Crystal; Space group; Case; Functional; Formation energy of interstitial H⁺ with the Fermi level at the valence band maximum (H2 gas reference) [eV]
cubic In3Al5O12 (indium aluminum oxide); Ia-3d; H_i defect; r²SCAN, against HSE06's band edges; -1.91
monoclinic InGa3O6 (indium gallium oxide); Cm; H_i defect; r²SCAN, against HSE06's band edges; -2.36
tetragonal Be2Si2C3; P-4m2; H_i defect; r²SCAN, against HSE06's band edges; 0.57
ScIn3O6; R-3; interstitial H; r²SCAN, against HSE06's band edges; -1.90